Simulation summary

H₂O* on PF₃-precovered Rh(111), 3.0 PF₃ nm⁻², in-plane cell area 1.01 nm²
functional: rev-vdW-DF2
minimum adsorbate–surface O–Rh distance: 2.26 Å
r(O–H) within the adsorbate: 0.98 Å